DFT results

Within HSE06 on r2SCAN geometries, an O atom (bonded to 3 In and 1 Zn; 3.60 Å from the defect) at an O vacancy holding one H (charge -1; as H on metal; the missing O was bonded to 1 In and 3 Zn; nearest metals Zn at 1.6 Å, Zn at 1.9 Å, In at 2.1 Å, Zn at 2.5 Å and Zn at 3.1 Å) in a-InZnO (In:Zn = 1:5) (remark: such values missed their lab check; a learned potential made the glass; it may ionize in a larger cell; metals trap two of the electrons, and in HSE06 such forms are almost never as stable as charge +1) is found to have an oxygen-17 quadrupolar coupling C_Q of 3.05 MHz. Within DFT (r2SCAN), an O atom (bonded to 3 In; 3.36 Å from the defect) at interstitial H (charge +1; as a hydroxyl; nearest metals Ga at 2.4 Å, Ga at 2.7 Å, In at 2.8 Å, In at 2.8 Å and In at 2.8 Å) in a-InGaO (In:Ga = 1:1) (remark: such values missed their lab check; a learned potential made the glass) is found to have an oxygen-17 quadrupolar coupling C_Q of 5.09 MHz and a quadrupolar asymmetry of 0.73. An O atom (bonded to 3 In and 1 Zn; to 2 In and 2 Zn without the defect; 3.85 Å from the defect) at interstitial H (charge -1; as H on metal; nearest metals Zn at 1.7 Å, Zn at 1.8 Å, Zn at 1.9 Å, Ga at 3.5 Å and In at 3.5 Å) in amorphous oxide with a metal composition of In:Ga:Zn = 2:1:3 was studied in HSE06 on r2SCAN geometries (remark: such values missed their lab check; a learned potential made the glass; usually not the lowest form at this charge; includes a lasting rearrangement of the glass), where its oxygen-17 quadrupolar coupling C_Q equals -2.58 MHz. Within HSE06 on r2SCAN geometries, an O atom (bonded to 3 Ga; 3.06 Å from the defect) (the lower in coupling of 2 such) at an O vacancy (charge 0; the missing O was bonded to 1 In and 2 Ga; nearest metals In at 1.8 Å, Ga at 1.8 Å, Ga at 3.0 Å, Ga at 3.1 Å and Ga at 3.5 Å) in a-InGaO (In:Ga = 1:5) (remark: such values missed their lab check; a learned potential made the glass) is found to have an oxygen-17 quadrupolar coupling C_Q of 4.81 MHz. An O atom (of a hydroxyl; neighbours Zn at 1.92 Å (which has 4 O), Zn at 2.11 Å (4 O), Zn at 2.21 Å (4 O); H at 0.976 Å; 0.98 Å from the defect) at interstitial H (charge +1; as a hydroxyl; nearest metals Zn at 2.4 Å, Zn at 2.4 Å, Zn at 2.4 Å, Zn at 2.7 Å and Ga at 2.7 Å) in a-GaZnO (Ga:Zn = 1:1) was studied in LAK on r2SCAN geometries (remark: such values missed their lab check; a learned potential made the glass), where its oxygen-17 quadrupolar coupling C_Q equals -6.32 MHz and its quadrupolar asymmetry equals 0.65. An O atom (bonded to 2 Ga and 2 Zn; 3.93 Å from the defect) at interstitial H (charge -1; as H on metal; nearest metals Zn at 1.7 Å, Zn at 1.7 Å, Zn at 2.6 Å, Ga at 2.7 Å and Zn at 2.7 Å) in amorphous Ga-Zn oxide (Ga:Zn = 1:2) was studied in HSE06 on r2SCAN geometries (remark: such values missed their lab check; a learned potential made the glass; usually not the lowest form at this charge), where its oxygen-17 quadrupolar coupling C_Q equals 3.17 MHz. An O atom (bonded to 1 In and 3 Zn; 2.70 Å from the defect) at two interstitial H from a split H2 (charge 0; as one H on metal and a hydroxyl; the metals nearest to either H are Zn at 1.7 Å, In at 2.1 Å, Zn at 2.5 Å, Zn at 2.5 Å and In at 2.7 Å) in InGaZnO₄ (amorphous, quench rate = 270 K/ps) was studied in LAK on r2SCAN geometries (remark: such values missed their lab check; a learned potential made the glass), where its oxygen-17 quadrupolar coupling C_Q equals 2.74 MHz. Within HSE06 on r2SCAN geometries, an O atom (bonded to 2 In and 2 Zn; 3.49 Å from the defect) at interstitial H (charge +1; as a hydroxyl; nearest metals Zn at 2.3 Å, Zn at 2.3 Å, In at 2.5 Å, In at 2.6 Å and In at 2.7 Å) in amorphous In-Zn oxide (In:Zn = 5:1) (remark: such values missed their lab check; a learned potential made the glass) is found to have an oxygen-17 quadrupolar coupling C_Q of 4.04 MHz. An O atom (bonded to 2 Ga and 1 Zn at 1.79 to 2.02 Å) in a-GaZnO (Ga:Zn = 2:1) (no defects, quench #5) was studied in DFT (r2SCAN) (remark: such values missed their lab check; a learned potential made the glass), where its oxygen-17 quadrupolar coupling C_Q equals 5.50 MHz and its quadrupolar asymmetry equals 0.62. An O atom (of a hydroxyl; neighbours Ga at 1.96 Å (which has 5 O), Ga at 2.28 Å (5 O), In at 2.28 Å (6 O); H at 0.990 Å; 0.99 Å from the defect) at interstitial H (charge +1; as a hydroxyl; nearest metals Ga at 2.4 Å, In at 2.6 Å, Ga at 2.7 Å, In at 2.7 Å and Ga at 2.8 Å) in a-InGaO (In:Ga = 2:1) was studied in LAK on r2SCAN geometries (remark: such values missed their lab check; a learned potential made the glass), where its oxygen-17 quadrupolar coupling C_Q equals -4.76 MHz and its quadrupolar asymmetry equals 0.48. Within DFT (r2SCAN), an O atom (bonded to 3 In and 1 Zn at 2.01 to 2.26 Å) in a-InZnO (In:Zn = 2:1) (no defects, quench #6) (remark: such values missed their lab check; a learned potential made the glass) is found to have an oxygen-17 quadrupolar coupling C_Q of 2.19 MHz and a quadrupolar asymmetry of 0.11. An O atom (neighbours Ga at 1.86 Å (which has 4 O), Ga at 1.89 Å (4 O), Zn at 1.99 Å (4 O); 2.47 Å from the defect) at an O vacancy (charge +2; the missing O was bonded to 2 Ga and 1 Zn; nearest metals Zn at 2.1 Å, Ga at 2.4 Å, Ga at 2.6 Å, Ga at 2.9 Å and Ga at 3.2 Å) in amorphous Ga-Zn oxide (Ga:Zn = 5:1) was studied in HSE06 on r2SCAN geometries (remark: such values missed their lab check; a learned potential made the glass), where its oxygen-17 quadrupolar coupling C_Q equals 5.61 MHz and its quadrupolar asymmetry equals 0.46. An O atom (bonded to 1 In, 1 Ga and 1 Zn; 3.72 Å from the defect) at interstitial H (charge +1; as a hydroxyl; nearest metals Ga at 2.4 Å, Ga at 2.5 Å, Zn at 2.9 Å, In at 3.1 Å and Ga at 3.2 Å) in amorphous oxide with a metal composition of In:Ga:Zn = 1:2:1 was studied in LAK on r2SCAN geometries (remark: such values missed their lab check; a learned potential made the glass), where its oxygen-17 quadrupolar coupling C_Q equals 5.71 MHz. An O atom (neighbours Ga at 1.85 Å (which has 4 O), Ga at 1.93 Å (5 O), Ga at 1.93 Å (5 O); 3.09 Å from the defect) at an O vacancy (charge 0; the missing O was bonded to 3 Ga; nearest metals Ga at 1.6 Å, Ga at 1.7 Å, Ga at 2.3 Å, Ga at 2.9 Å and Ga at 3.1 Å) in a-InGaO (In:Ga = 1:2) was studied in HSE06 on r2SCAN geometries (remark: such values missed their lab check; a learned potential made the glass), where its oxygen-17 quadrupolar coupling C_Q equals 5.66 MHz and its quadrupolar asymmetry equals 0.77. Within DFT (r2SCAN), an O atom (neighbours Zn at 1.92 Å (which has 4 O), Zn at 1.97 Å (4 O), Zn at 1.99 Å (4 O), In at 2.22 Å (6 O); 3.55 Å from the defect) at an O vacancy (charge 0; the missing O was bonded to 4 Zn; nearest metals Zn at 1.6 Å, Zn at 1.7 Å, Zn at 1.8 Å, Zn at 2.4 Å and Zn at 3.4 Å) in a-InZnO (In:Zn = 1:2) (remark: such values missed their lab check; a learned potential made the glass; the sign means little, as η is near 1) is found to have an oxygen-17 quadrupolar coupling C_Q of -1.41 MHz and a quadrupolar asymmetry of 0.97. An O atom (bonded to 2 In and 1 Ga; 3.96 Å from the defect) at an O vacancy holding one H (charge +1; as H on metal; the missing O was bonded to 2 In and 2 Ga; nearest metals Ga at 1.9 Å, Ga at 2.4 Å, In at 2.4 Å, In at 2.8 Å and In at 3.4 Å) in amorphous In-Ga-Zn oxide (In:Ga:Zn = 2:3:1) was studied in HSE06 on r2SCAN geometries (remark: such values missed their lab check; a learned potential made the glass), where its oxygen-17 quadrupolar coupling C_Q equals 4.09 MHz. An O atom (bonded to 2 In and 1 Ga; 3.77 Å from the defect) at interstitial H (charge -1; as a hydroxyl; nearest metals In at 2.6 Å, In at 2.7 Å, In at 2.7 Å, In at 3.0 Å and In at 3.1 Å) in amorphous In-Ga-Zn oxide (In:Ga:Zn = 4:1:1) was studied in LAK on r2SCAN geometries (remark: such values missed their lab check; a learned potential made the glass; it may ionize in a larger cell; metals trap two of the electrons, and in HSE06 such forms are almost never as stable as charge +1), where its oxygen-17 quadrupolar coupling C_Q equals 4.97 MHz. An O atom (bonded to 3 Zn; 3.73 Å from the defect) at interstitial H (charge -1; as a hydroxyl; nearest metals Zn at 2.6 Å, In at 2.6 Å, In at 2.9 Å, In at 2.9 Å and In at 3.0 Å) in amorphous oxide with a metal composition of In:Ga:Zn = 2:1:2 was studied in DFT (r2SCAN) (remark: such values missed their lab check; a learned potential made the glass; it may ionize in a larger cell; metals trap two of the electrons, and in HSE06 such forms are almost never as stable as charge +1), where its oxygen-17 quadrupolar coupling C_Q equals 3.27 MHz and its quadrupolar asymmetry equals 0.18. An O atom (bonded to 2 In and 1 Ga; 3.72 Å from the defect) at interstitial H (charge +1; as a hydroxyl; nearest metals Ga at 2.4 Å, In at 2.6 Å, In at 2.7 Å, In at 2.8 Å and In at 3.1 Å) in a-InGaO (In:Ga = 3:1) was studied in HSE06 on r2SCAN geometries (remark: such values missed their lab check; a learned potential made the glass), where its oxygen-17 quadrupolar coupling C_Q equals 5.12 MHz. An O atom (bonded to 2 In and 1 Ga; 2.59 Å from the defect) at interstitial H (charge -1; as H on metal; nearest metals In at 1.9 Å, In at 2.1 Å, Ga at 2.3 Å, Ga at 2.6 Å and In at 2.8 Å) in amorphous In-Ga-Zn oxide (In:Ga:Zn = 10:1:1) was studied in LAK on r2SCAN geometries (remark: such values missed their lab check; a learned potential made the glass; usually not the lowest form at this charge), where its oxygen-17 quadrupolar coupling C_Q equals 4.33 MHz. Within HSE06 on r2SCAN geometries, an O atom (bonded to 2 In and 1 Ga; 3.57 Å from the defect) at interstitial H (charge -1; as H on metal; nearest metals Ga at 1.7 Å, In at 2.1 Å, In at 2.1 Å, In at 2.9 Å and Ga at 3.2 Å) in amorphous oxide with a metal composition of In:Ga:Zn = 3:2:1 (remark: such values missed their lab check; a learned potential made the glass; usually not the lowest form at this charge) is found to have an oxygen-17 quadrupolar coupling C_Q of 5.41 MHz. An O atom (bonded to 2 In and 2 Zn; 3.47 Å from the defect) at an O vacancy (charge 0; the missing O was bonded to 3 In and 1 Zn; nearest metals In at 1.8 Å, In at 2.0 Å, Zn at 2.5 Å, In at 2.7 Å and In at 3.5 Å) in a-InZnO (In:Zn = 1:3) was studied in DFT (r2SCAN) (remark: such values missed their lab check; a learned potential made the glass; it may ionize in a larger cell), where its oxygen-17 quadrupolar coupling C_Q equals 2.36 MHz and its quadrupolar asymmetry equals 0.82. Within LAK on r2SCAN geometries, an O atom (bonded to 1 Ga and 2 Zn; 2.66 Å from the defect) at an O vacancy holding one H (charge -1; as H on metal; the missing O was bonded to 2 Ga and 1 Zn; nearest metals Ga at 1.5 Å, Ga at 1.5 Å, Zn at 2.1 Å, Zn at 3.5 Å and Zn at 3.6 Å) in amorphous oxide with a metal composition of In:Ga:Zn = 1:4:1 (remark: such values missed their lab check; a learned potential made the glass; metals trap two of the electrons, and in HSE06 such forms are almost never as stable as charge +1) is found to have an oxygen-17 quadrupolar coupling C_Q of 2.79 MHz. Within LAK on r2SCAN geometries, an O atom (bonded to 2 In and 1 Ga; 1.76 Å from the defect) at interstitial H (charge -1; as a hydroxyl; nearest metals Zn at 2.6 Å, In at 2.9 Å, In at 2.9 Å, Ga at 3.0 Å and In at 3.1 Å) in amorphous In-Ga-Zn oxide (In:Ga:Zn = 3:1:1) (remark: such values missed their lab check; a learned potential made the glass; it may ionize in a larger cell; metals trap two of the electrons, and in HSE06 such forms are almost never as stable as charge +1) is found to have an oxygen-17 quadrupolar coupling C_Q of 3.05 MHz.